Compound  Space group  Case  Method  Remark  Result
amorphous In-Ga-Zn oxide (In:Ga:Zn = 1:3:6)  -  Zn atom (neighbours O at 1.94, 2.04, 2.06 and 2.16 Å; nearest metal Ga at 3.02 Å; 4.23 Å from the defect) at an O vacancy (charge +1; the missing O was bonded to 1 Ga and 2 Zn; nearest metals Ga at 1.6 Å, Zn at 1.7 Å, Zn at 2.6 Å, Ga at 3.0 Å and Zn at 3.7 Å)  LAK on r2SCAN geometries  a learned potential made the glass; this form is never the stable one in HSE06  net s spin on the atom (in its PAW sphere) 0.001 electrons; net p spin on the atom (in its PAW sphere) 0.000 electrons; net d spin on the atom (in its PAW sphere) 0.002 electrons
(100)-oriented Si0.5Ge0.5 in the 2×1 dimer reconstruction with one chemisorbed H at every dimer atom  -  surface Ge atom (bonded to 2 H and 2 Ge; 0.1 Å above the adsorbate-free surface's top heavy atom) beside reacted SF6 (split into F4S (with no bond to the surface) and 2 × F (on Si)), coverage 0.82 per nm²  HSE06 ΔSCF on r2SCAN+rVV10 geometries  its lab check passed, but had no case like this; one random arrangement of the alloy; a 3p hole stands in for the 3d one; other products may be lower  core-level Ge 3d5/2 binding energy (from the vacuum level of the adsorbate-free surface, calibrated to one measured line) 34.06 eV; core-level Ge 3d5/2 binding-energy shift (relative to the substrate's own line) 0.37 eV
CaIr2B2  Fddd  r2SCAN structure, axes a < b < c  HSE06 + Boltzmann transport with a constant mean free path  not checked against measurements  transverse orbital magnetoresistance Δρ/ρ (averaged over three axes, with field times mean free path at 100 T nm) 1.6 %; transverse orbital magnetoresistance Δρ/ρ (averaged over three axes, with field times mean free path at 1000 T nm) 62 %; longitudinal orbital magnetoresistance Δρ/ρ (averaged over three axes, with field times mean free path at 100 T nm) 0.65 %; longitudinal orbital magnetoresistance Δρ/ρ (averaged over three axes, with field times mean free path at 1000 T nm) 14 %
pseudomorphic Fe/Ti(0001)  -  3 monolayers  r2SCAN+rVV10  the slab's magnetism may be an artefact  work function 4.20 eV; shortest distance from the first layer to substrate Ti 2.64 Å; magnitude of the top layer's Hirshfeld spin moment per atom 3.20 μB; top layer's d-band centre relative to the Fermi level -1.31 eV
regular Si-O bond near the interface of HfO2/SiO2 on Si0.75Ge0.25(001) strained to Si  -  0.5 Å into the amorphous SiO2 from interface 1, the upper (001) face of Si0.75Ge0.25 against SiO2, total charge 0, reaction: Si-O + NH3 → Si-NH2 + H-O  DFT-r2SCAN  one path at one site in one model; the products have a lower arrangement; not checked against measurements  energy of the final state relative to the neutral site alone and NH3 in the gas 0.81 eV
cyclo[CH2CHCHCHCHCH] adsorbed on Si-terminated C49-TiSi2(021) (axes a < c < b)  -  -  RPBE//rev-vdW-DF2  the same calculation in rev-vdW-DF2 missed its lab check; the surface itself rearranges  formation energy (against CH4(g) and H2(g)) 7.84 eV
the reaction RhI* → Rh* + I* on Si-terminated MnP-type RhSi(011) (axes b < a < c)  -  -  harmonic transition-state theory on r2SCAN+rVV10//rev-vdW-DF2  the same calculation in rev-vdW-DF2 missed its lab check on barriers  log10 of the forward rate constant in s⁻¹ (200 °C) 5.9; log10 of the forward rate constant in s⁻¹ (300 °C) 7.2; log10 of the forward rate constant in s⁻¹ (400 °C) 8.1; log10 of the backward rate constant in s⁻¹ (300 °C, per site at unit coverages) 13.1
amorphous In-Zn mixed oxide with a molar In-to-Zn ratio of 1:3  -  O atom (of a hydroxyl; neighbours Zn at 2.16 Å (which has 4 O), In at 2.25 Å (5 O), Zn at 2.26 Å (5 O); H at 0.974 Å; 0.97 Å from the defect) at interstitial H (charge +1; as a hydroxyl; nearest metals Zn at 2.2 Å, Zn at 2.3 Å, In at 2.7 Å, In at 2.8 Å and Zn at 2.9 Å), 1 eV broadening, energy scale calibrated to ZnO's measured peak  r2SCAN with a full core hole  not checked against measurements; a learned potential made the glass  peak cross-section of the O K-edge absorption (the only peak) 1.52 Mb